Calculated properties

Task: estimate the SCAN result for CuAgCdGeS3Se [P1] (remark: doubtful: it includes the strain energy of another functional's geometry).
Answer: formation energy -0.44 eV/atom

Task: estimate the DFT-PBEsol result for Sc6Ir3CuAg2 [Immm].
Answer: formation energy -0.67 eV/atom

Q: What does DFT-PBEsol give for Ba2MnZn2P2O2 [I4/mmm]?
A: The formation energy is -1.33 eV/atom.

Q: What does TM give for NaGaSe2 [I4/mcm]?
A: The formation energy is -0.89 eV/atom.

Q: What does DFT-PBEsol give for Cs2ThBr6 [P-3m1]?
A: The formation energy is -1.98 eV/atom.

Task: estimate the DFT-r2SCAN result for Pb2Sn2MgTe5 [R3m].
Answer: formation energy -0.49 eV/atom

Q: What does DFT-r2SCAN give for HfFeIrGa [F-43m] (remark: doubtful)?
A: The formation energy is -0.53 eV/atom.

Task: estimate the DFT-PBEsol result for Sr2LaNbO6 [I4/m].
Answer: formation energy -3.05 eV/atom